1. amorphous InGaZnO4, O atom (bonded to 1 In, 1 Ga and 2 Zn; 3.28 Å from the defect) at an O vacancy (charge 0; the missing O was bonded to 1 In, 1 Ga and 1 Zn; nearest metals Ga at 1.8 Å, In at 2.1 Å, Zn at 2.4 Å, Ga at 2.8 Å and Ga at 3.2 Å): DFT (r2SCAN) (remark: such values missed their lab check; a learned potential made the glass; it may ionize in a larger cell) C_Q(¹⁷O) 1.77 MHz, EFG tensor asymmetry 0.79